{"formula": "tetragonal CSiTi₂", "sg": "P4/mmm", "case": "+0.5% uniaxial strain along [100]", "xc": "AM05", "calculated VBM–CBM gap [eV]": 0.00}
{"formula": "Zr3SeS5", "sg": "R3", "case": "-0.5% biaxial strain in the (0001) plane", "xc": "GLLB-SC", "calculated VBM–CBM gap [eV]": 1.89}